Computed values

formula; space group; functional; remark; hole effective mass (harmonic mean over directions) [m0]
NaAlSe₂; I4̄2d, No. 122; r2SCAN+D3(BJ); -; 0.651
MgAg₂SiSe₄; I4̄2m, No. 121; r²SCAN; doubtful; 0.842